First-principles data

r2SCAN+rVV10 gives GaHgSBr (P3m1, No. 156) a distance to the next valence band of 2.25 eV.

r2SCAN+rVV10 gives ordered Sr<sub>3</sub>Sb<sub>1.5</sub>As<sub>0.5</sub> (P2<sub>1</sub>/c, No. 14) a distance to the next valence band of 0.00 eV.

r2SCAN+rVV10 predicts that RuIn<sub>2</sub>I<sub>8</sub> (C2/m, No. 12) has a distance to the next valence band of 0.04 eV.

r2SCAN gives BaGeMoO<sub>6</sub> (P312, No. 149) a distance to the next valence band of 0.25 eV.